First-principles data

Within r²SCAN, Li hopping between interstitial positions in hexagonal vanadium aluminum carbide in P63/mmc, #194 (remark: a structure wasn't relaxed in its final electronic state) is found to have a transition-state lithium magnetic moment of 0 Bohr magnetons, a transition-state relaxation volume of 11.9 Å^3, a minimum Li-Al distance at the transition state of 2.04 Å and a minimum Li-V distance at the transition state of 2.42 Å.